Computed values

compound & space group & system & functional & remark & γ$_{surf}$ [J/m²] \\
\hline
Rb$_{2}$H$_{2}$Te(0 1 0) & C2/c & 11.8 Å thick layer & DFT-LDA & doubtful: it includes the strain energy of another functional's geometry & 0.2 \\